DFT results

PBEsol on rescaled r²SCAN geometries run on TiN [Fm-3m], cleavage along a (100) plane doped with Ta at Ti sites, Ta at 2.79 atoms per nm² = 1 per 4 primitive cells of the plane, no net charge, fracture between atomic planes spaced 2.12 Å, Ti+N-terminated on both sides (remark: not checked against measurements) finished: change in the rigid work of separation per Ta atom (from the pure crystal's) = -0.07 eV, peak traction (in rigid separation, estimated at r2SCAN's peak opening) = 33.7 GPa, relative change in the peak traction (from the pure crystal's, estimated at r2SCAN's peak opening) = 0.6 %